First-principles data

| formula | space group | functional | result |
|---|---|---|---|
| AuNiSn | P4/nmm | MACE-MPA-0 (machine-learned potential) | modulus of rigidity (Hill average) 15.86 GPa; modulus of elasticity (Hill average) 45.09 GPa; elastic modulus C11 118.2 GPa; elastic modulus C12 69.94 GPa; elastic modulus C13 83.12 GPa; elastic modulus C33 175.8 GPa |
| MgYNO | P4/mmm | GGA-PBEsol | modulus of rigidity (Hill average) 114.9 GPa; modulus of elasticity (Hill average) 277.1 GPa; elastic modulus C11 291.0 GPa; elastic modulus C12 66.69 GPa; elastic modulus C13 88.70 GPa |